Formula  Symmetry  Method  Result
Hg3AsS4Br  P63mc  r2SCAN  Br quadrupolar coupling constant C_Q (absolute value) 28.3 MHz; position of the highest-frequency peak in the bromine NQR spectrum 14.2 MHz
Ni1 O6 Sc2 Ti1  R3  r2SCAN+U  Ti quadrupolar coupling constant C_Q (absolute value) 8.49 MHz; position of the highest-frequency peak in the titanium NQR spectrum 1.82 MHz
Y2Ag6Al  P-3m1  r2SCAN  Al quadrupolar coupling constant C_Q (absolute value) 0.434 MHz; position of the highest-frequency peak in the aluminum NQR spectrum 0.130 MHz
As1 Br5 Rb2  I4mm  r2SCAN+rVV10  As quadrupolar coupling constant C_Q (absolute value) 57.3 MHz; position of the highest-frequency peak in the arsenic NQR spectrum 28.7 MHz
Am1 Ba2 Ca1 O6  P2_1/c  r2SCAN  Ca quadrupolar coupling constant C_Q (absolute value) 0.722 MHz; position of the highest-frequency peak in the calcium NQR spectrum 0.140 MHz
Ba1 Co2 In9  P6/mmm  r2SCAN  Co quadrupolar coupling constant C_Q (absolute value) 16.5 MHz; position of the highest-frequency peak in the cobalt NQR spectrum 3.54 MHz
Au3 Be1 Sr1  P4/nmm  r2SCAN  Be quadrupolar coupling constant C_Q (absolute value) 0.375 MHz; position of the highest-frequency peak in the beryllium NQR spectrum 0.187 MHz
Ba3Cr2O6  R-3c  r2SCAN+U  O quadrupolar coupling constant C_Q (absolute value) 2.46 MHz; position of the highest-frequency peak in the oxygen NQR spectrum 0.695 MHz
CaAg4ZnGa2  R-3m  r2SCAN  Zn quadrupolar coupling constant C_Q (absolute value) 1.66 MHz; position of the highest-frequency peak in the zinc NQR spectrum 0.497 MHz; electric field gradient V_zz at Ga 6.73 ×10²¹ V/m²; electric field gradient asymmetry η at the gallium nucleus 0.00; Ga quadrupolar coupling constant C_Q (absolute value) 27.8 MHz; position of the highest-frequency peak in the gallium NQR spectrum 13.9 MHz
Br7 Cs2 Rb1 Sn2  I4/mmm  r2SCAN+rVV10  Rb quadrupolar coupling constant C_Q (absolute value) 1.76 MHz; position of the highest-frequency peak in the rubidium NQR spectrum 0.879 MHz; electric field gradient V_zz at Sn -0.41 ×10²¹ V/m²; electric field gradient asymmetry η at the tin nucleus 0.00
Co1 Nb1 Pt2  Pmmn  r2SCAN  Co quadrupolar coupling constant C_Q (absolute value) 8.77 MHz; position of the highest-frequency peak in the cobalt NQR spectrum 1.81 MHz
Sr3O2I2  C2/m  r2SCAN+rVV10  I quadrupolar coupling constant C_Q (absolute value) 130 MHz; position of the highest-frequency peak in the iodine NQR spectrum 38.5 MHz